When LiCS2 (P21/c) is calculated with LAK (remark: doubtful: it includes the strain energy of another functional's geometry), the formation energy from the elements is -0.43 eV per atom.
When Zn3SeTe2 (P3m1) is calculated with DFT-PBE, the formation energy from the elements is -0.52 eV per atom.
We ran PET-OMat-S (machine-learned potential) on Ru2CoNi (P3m1) and found that its formation energy from the elements is 0.12 eV per atom.
When perovskite MnRbF3 (Pm-3m) is calculated with DFT-PBEsol (remark: not the ground state), the formation energy from the elements is -2.47 eV per atom.
When TaSiC2 (P3m1) is calculated with DFT-PBE (remark: doubtful: it includes the strain energy of another functional's geometry), the formation energy from the elements is 0.00 eV per atom.
When SnGeO2 (Aem2) is calculated with rev-vdW-DF2, the formation energy from the elements is -1.26 eV per atom.
We ran PBE+U on the potassium lithium cobalt oxide KLiCoO2 (C2/m) and found that its formation energy from the elements is -1.63 eV per atom.
We ran DFT-PBEsol on the strontium lanthanum iron oxide SrLaFe2O6 (P4/mmm) (spins ferromagnetic) and found that its formation energy from the elements is -2.36 eV per atom.
We ran rev-vdW-DF2 on the tungsten molybdenum selenide WMoSe4 (P-6m2) and found that its formation energy from the elements is -0.62 eV per atom.
When the zinc hafnium tin oxide Zn2HfSnO6 (R3) is calculated with DFT-PBE, the formation energy from the elements is -2.09 eV per atom.
When double perovskite MoNiBa2O6 is calculated with DFT-PBEsol, the formation energy from the elements is -2.28 eV per atom.
We ran DFT-PBEsol on Ca2HfSnO6 (Pmm2) and found that its formation energy from the elements is -2.82 eV per atom.
We ran DFT-PBEsol on the tin lead hafnium oxide SnPbHf2O6 (Amm2) (remark: doubtful: it includes the strain energy of another functional's geometry) and found that its formation energy from the elements is -2.53 eV per atom.
We ran DFT-PBE on the titanium molybdenum nitride Ti3MoN2 (Imm2) and found that its formation energy from the elements is -1.11 eV per atom.
When PbGe2S3 (P-3m1) is calculated with DFT-PBE, the formation energy from the elements is -0.30 eV per atom.
When the indium aluminum oxide InAl3O6 (R3) is calculated with WC (remark: doubtful: it includes the strain energy of another functional's geometry), the formation energy from the elements is -2.72 eV per atom.
We ran PET-MAD-S 1.6 (machine-learned potential) on the cadmium tin mercury selenide CdSnHg2Se4 (Pmmm) and found that its formation energy from the elements is -0.33 eV per atom.
When the lithium niobium bismuth oxide Li2NbBiO6 (R-3) is calculated with DFT-PBEsol, the formation energy from the elements is -1.97 eV per atom.
When CdZn3S2Se2 (P3m1) is calculated with PET-OMAD-S (machine-learned potential), the formation energy from the elements is -0.69 eV per atom.
When 6H-SiC (P6_3mc) (started as P63mc) is calculated with DFT-r2SCAN (remark: doubtful: it includes the strain energy of another functional's geometry), the formation energy from the elements is -0.36 eV per atom. Experimentally, it has a formation enthalpy of -65.2 kJ/mol (6H, 298 K).
We ran DFT-PBEsol on the indium gallium nitride In3GaN4 (P-43m) and found that its formation energy from the elements is -0.14 eV per atom.
When VFe4C2Si (I4/mcm) is calculated with DFT-PBE, the formation energy from the elements is 0.00 eV per atom.
We ran r2SCAN+rVV10 on the calcium lanthanum aluminum oxide CaLaAlO4 (I4mm) and found that its formation energy from the elements is -3.60 eV per atom.
We ran DFT-PBE on intermetallic IrCu5 (C2/m) (remark: doubtful: it includes the strain energy of another functional's geometry) and found that its formation energy from the elements is 0.07 eV per atom.
When ReW3S5Se3 (P3m1) is calculated with optB88-vdW, the formation energy from the elements is -0.76 eV per atom.
When tetragonal MoO2 is calculated with PW91 (remark: doubtful: it includes the strain energy of another functional's geometry), the formation energy from the elements is -1.87 eV per atom. When MoO2 (P42/mnm) is measured, the formation enthalpy is -130 kcal/mol (tetragonal, TiO2 type, 298 K).
When K2CoV2O7 (P-421m) is calculated with PBE+U, the formation energy from the elements is -2.28 eV per atom.
We ran DFT-PBE on intermetallic BaSrNi6 (P3m1) and found that its formation energy from the elements is 0.30 eV per atom.
When the silver copper manganese arsenide AgCuMn2As2 (P-4m2) is calculated with SevenNet-l3i5 (machine-learned potential), the formation energy from the elements is 0.03 eV per atom.
When SiSn (R-3m) is calculated with DFT-PBE, the formation energy from the elements is 0.24 eV per atom.
We ran rSCAN on the niobium titanium sulfide Nb3TiS8 (C2/m) (remark: doubtful: it includes the strain energy of another functional's geometry) and found that its formation energy from the elements is -1.15 eV per atom.
We ran MACE-MPA-0 (machine-learned potential) on spinel ZnIn2O4 (Fd-3m) and found that its formation energy from the elements is -1.67 eV per atom.